Computed values

| Formula | Space group | measured | Method | Result |
|---|---|---|---|---|
| MgNa2Te2 | P-3m1 | - | HSE06 | calculated smallest direct band-gap energy Eg,dir 2.37 eV |
| GeMg2P4Sn | I-4 | - | r2SCANh | calculated smallest direct band-gap energy Eg,dir 2.35 eV; density 3.23 g/cm³; ΔE vs. competing phases 6 meV per atom |
| CdIn2Te4 | I-42m | CdIn2Te4 (I-4): smallest direct gap 1.25 eV, band gap 1.15 eV (293 K, indirect, unpolarized, optical absorption); CdIn2Te4 (tetragonal, I-4): density 5.88 g/cm³ | HSEsol | calculated smallest direct band-gap energy Eg,dir 1.32 eV; calculated SOC-corrected band gap 1.03 eV; density 5.88 g/cm³; ΔE vs. competing phases -16 meV per atom |
| Al2MgSe4 | P-3m1 | - | HSEsol | calculated smallest direct band-gap energy Eg,dir 0.50 eV; density 4.05 g/cm³ |